La₂Y₂Lu₂O₉ (No. 156), neutral Lu-on-Y antisite defect (site 1 of 2), relative to the pure elements, supercell of 45 atoms; GGA-PBE; defect formation energy: 0.29 eV
ordered MoS₀.₅Te₁.₅ (No. 156), neutral interstitial H, relative to the pure elements, supercell of 24 atoms; PET-OMat-S (machine-learned potential) (remark: doubtful: it includes the strain energy of another functional's geometry); defect formation energy: 0.17 eV
beta-Mn2V2O7 (C2/m), neutral O vacancy (4-fold site), 33-atom cell, from the pure elements; GGA-PBE; defect formation energy: 4.22 eV
CdI2-type HfS₂, neutral interstitial S, in-plane strain: -1% biaxial, plane: (0001), cell size: 27 atoms, μ_Hf at the Hf-rich limit; PBE+D3(BJ); defect formation energy: 4.30 eV
beta-TiCl₃ (No. 193), neutral interstitial C, 24-atom host supercell, Ti-rich regime; PBE+D3(BJ); defect formation energy: 3.43 eV
InGaAlAs₃ (No. 25), neutral Ga-on-In antisite defect (site 2 of 2), relative to the pure elements, supercell of 24 atoms; GGA-PBEsol (remark: doubtful: it includes the strain energy of another functional's geometry); defect formation energy: -0.26 eV
HfZrGe2O8 (P422), neutral O vacancy, 24-atom cell, from the pure elements; GGA-PBE (remark: doubtful: it includes the strain energy of another functional's geometry); defect formation energy: 3.63 eV
WAlBi (I4mm), neutral Bi-on-W antisite, 27-atom cell, from the pure elements; PET-OMat-S (machine-learned potential); defect formation energy: 2.09 eV
TiTa2NbC4 (R3m), neutral Nb-on-Ta antisite (site 2 of 2), 32-atom cell, from the pure elements; GGA-PBE; defect formation energy: 0.13 eV
ordered WGe₀.₅Si₁.₅ (No. 38), neutral Si vacancy (next to 3 Ge, 2 Si and 5 W), relative to the pure elements, supercell of 36 atoms; PET-OMat-S (machine-learned potential); defect formation energy: 1.64 eV
pyrite-type SiP₂, neutral Si vacancy, 24-atom host supercell, P-rich regime; GGA-PBEsol; defect formation energy: 2.52 eV
WMoCuAl₅ (No. 123), neutral W vacancy, relative to the pure elements, supercell of 32 atoms; PET-MAD-S 1.6 (machine-learned potential); defect formation energy: 1.35 eV